MS0 gives SrCa3Ge2O8 (#6) a directionally averaged hole effective mass (harmonic mean) of 2.327 mₑ.

MS-B86bl predicts that Na2ZnPbSeS3 (Cm) (remark: doubtful) has a directionally averaged hole effective mass (harmonic mean) of 1.478 mₑ.

r2SCAN gives Na2HOBr (#11) (remark: doubtful) a directionally averaged hole effective mass (harmonic mean) of 0.984 mₑ.

r2SCAN predicts that Tl2NiBr5 (#107) (remark: doubtful) has a directionally averaged hole effective mass (harmonic mean) of 1.080 mₑ.

LDA gives MgCd3STe3 (#160) a directionally averaged hole effective mass (harmonic mean) of 0.188 mₑ.

r2SCAN predicts that K4AuCl3 (Pm-3m) has a directionally averaged hole effective mass (harmonic mean) of 3.492 mₑ.

r2SCAN predicts that Zn5S4Se (#82) has a directionally averaged hole effective mass (harmonic mean) of 0.378 mₑ.

optB88-vdW gives Ti2Rh2AsP (P-4m2) a directionally averaged hole effective mass (harmonic mean) of 0.593 mₑ, a shear modulus (VRH average) of 54.57 GPa, an E_VRH of 147.1 GPa, an elastic constant C11 of 243.3 GPa and an elastic constant C12 of 103.8 GPa.

r2SCAN gives RaS2 (#15) (remark: doubtful) a directionally averaged hole effective mass (harmonic mean) of 1.723 mₑ.

PBEsol+D3(BJ) predicts that Be2HgZnS4 (#156) has a directionally averaged hole effective mass (harmonic mean) of 0.499 mₑ.

r2SCAN+rVV10 predicts that GaPSiTe (#156) has a directionally averaged hole effective mass (harmonic mean) of 0.354 mₑ.

r2SCAN predicts that MgZn4S3Te2 (R3m) has a directionally averaged hole effective mass (harmonic mean) of 0.418 mₑ.